Computed values

1. the gas-phase dissociative ionization e⁻ + SiF3(O2CH) → SiF2(O2CH) + F⁺ + 2 e⁻: CCSD(T)//ωB97X-D3(BJ) (remark: not checked against measurements) thermodynamic threshold (T = 0 K) 24.18 eV